Computed values

MgSc₂Ir, (110) surface slab, thickness: approx. 9 Å, indexing: ordered cell, substitution: Rh for outermost Ir
functional: HISS
N(E) within ~0.2 eV of EF: 0.707 states/eV per atom